Simulation summary

compound  space group  case  experimental value  method  remark  result
ordered Sn0.5Ge0.5ZrO4  Pmm2  -  -  GGA-PBE  -  directional harmonic mean hole mass ⟨1/mh*⟩⁻¹ 1.392 m0
ordered Ge0.2Si0.8C  P3m1  -  -  GFN1-xTB (tight binding)  -  directional harmonic mean hole mass ⟨1/mh*⟩⁻¹ 0.911 m0; VRH shear modulus G 129.8 GPa; Hill Young's modulus EH 319.1 GPa; C11 387.8 GPa; C12 116.6 GPa
LaYTa2O8  P2  +2.4% biaxial strain in the (001) plane, other dimensions held  -  GGA-PBE  doubtful  directional harmonic mean hole mass ⟨1/mh*⟩⁻¹ 3.175 m0
ordered Sn0.25Ge0.5Si0.25O2  P2  -  -  DFT-LDA  doubtful  directional harmonic mean hole mass ⟨1/mh*⟩⁻¹ 2.012 m0
ordered In0.25Ga0.25Al0.5Sb  Pmm2  at 3 GPa  -  r2SCAN+D4  -  directional harmonic mean hole mass ⟨1/mh*⟩⁻¹ 0.158 m0
ScIn2GaO6  R3  -1% isotropic strain within the (0001) plane  -  GGA-PBE  doubtful  directional harmonic mean hole mass ⟨1/mh*⟩⁻¹ 2.845 m0
matlockite-type SrFI  -  -  -  LDA (VWN)  -  directional harmonic mean hole mass ⟨1/mh*⟩⁻¹ 0.824 m0
21R-SiC  -  +3.6% isotropic strain within the (0001) plane  SiC (6H, P63mc): hole mass 1 m_e (p-type, Hall measurements)  GGA-PBE  -  directional harmonic mean hole mass ⟨1/mh*⟩⁻¹ 0.508 m0; energy relative to the unstrained structure 44.94 meV per atom; half-trace of the in-plane stress tensor (compression negative) 17.78 GPa
Sc2GeSiO7  Cm  -  -  GGA-PBE  doubtful  directional harmonic mean hole mass ⟨1/mh*⟩⁻¹ 3.010 m0
ordered Ca0.5Sr0.5TiO3  P4/mmm  at 3 GPa  -  GGA-PBEsol  doubtful  directional harmonic mean hole mass ⟨1/mh*⟩⁻¹ 1.095 m0
Ba3In2O6  I4/mmm  -2.4% biaxial strain in the (100) plane, other dimensions held  -  DFT-LDA  -  directional harmonic mean hole mass ⟨1/mh*⟩⁻¹ 0.908 m0
YGaAl4N6  Cm  +3% isotropic strain within the (100) plane  -  GGA-PBE  -  directional harmonic mean hole mass ⟨1/mh*⟩⁻¹ 1.406 m0